Simulation summary

| formula | space group | case | functional | remark | E_f [eV per atom] |
|---|---|---|---|---|---|
| YAgSe2 | P2/m | - | r2SCAN | - | -1.43 |
| KLiS | P6_3/mmc | - | LDA | doubtful: it includes the strain energy of another functional's geometry | -1.30 |
| RbLiHgF6 | P312 | - | r2SCAN | doubtful: it includes the strain energy of another functional's geometry | -1.91 |
| Hf8C3As2N3 | P-3m1 | - | LDA | doubtful: it includes the strain energy of another functional's geometry | -1.44 |
| SrZrSbAsO8 | Cm | - | r2SCAN+rVV10 | - | -2.33 |
| Na2BiInSe4 | P2/m | - | PET-OMat-S (machine-learned potential) | - | -0.76 |
| Ba3NiRu2Ir3Sb6 | F222 | - | PBEsol | - | -0.44 |
| Mg2AgGaSe4 | I-42m | - | HSE06 | - | -1.00 |
| Pd5NiGeSi2 | Amm2 | - | HSE06 | doubtful: it includes the strain energy of another functional's geometry | -0.75 |
| Ba6O5F | C2/m | - | r2SCAN | - | -2.80 |
| ScPd2In7 | I4/mmm | - | PBEsol | - | -0.41 |
| SrAl2Te4 | I422 | - | PET-OMAD-S (machine-learned potential) | - | -0.81 |
| Cs4K3RbCd8Sb4As4 | P1 | - | r2SCAN | - | -0.52 |
| B7N5P2 | R3m | - | PBEsol+D3(BJ) | doubtful: it includes the strain energy of another functional's geometry | -0.72 |
| HfCoNiGa | F-43m | - | PBEsol | - | -0.51 |
| Al2PAs | I-42d | - | HSE06 | - | -0.68 |
| Sr2Ag2Ge | C2/c | - | OFR2 | doubtful: it includes the strain energy of another functional's geometry | -0.36 |
| CaMg6Y2 | P6/mmm | - | MACE-MPA-0 (machine-learned potential) | - | -0.07 |
| Fe5Pd7 | C2/m | - | r2SCAN+rVV10 | doubtful: it includes the strain energy of another functional's geometry | -0.11 |
| ScAlO3 perovskite | Pnma | - | HSE06 | - | -3.43 |
| AgCNTe | Pnnm | - | r2SCAN | - | 0.34 |
| Cu4Zn2SiGeSe6Te2 | Pm | - | r2SCAN | - | -0.39 |
| In2Al4AsPSb4 | Cm | - | HSE06 | - | -0.27 |
| Ag2RuBr6 | R-3 | sheet, 1 layer | HSE06+D3(BJ) | doubtful: it includes the strain energy of another functional's geometry | -0.45 |
| Bi3AsS6 | Cmc2_1 | - | PBEsol | - | -0.28 |
| Cu3AsTe4 | Pmn2_1 | - | HSE06 | doubtful: it includes the strain energy of another functional's geometry | -0.11 |
| Cs2RbAg3As2 | R-3m | - | WC | - | -0.39 |
| ZrTi3C2Se2 | P3m1 | - | PET-OMAD-S+D3(BJ) (machine-learned potential) | - | -1.27 |
| Pb2SnS2Te | P-3m1 | - | SCAN+rVV10 | doubtful: it includes the strain energy of another functional's geometry | -0.45 |
| YV2Al4 | I4/mmm | - | PET-OMat-S (machine-learned potential) | - | -0.36 |
| Hf2ZrNi4Ge2Si2 | Imm2 | - | PET-OMat-S (machine-learned potential) | - | -0.78 |
| Ga4Al2AsSb5 | C2 | - | SCAN | doubtful: it includes the strain energy of another functional's geometry | -0.21 |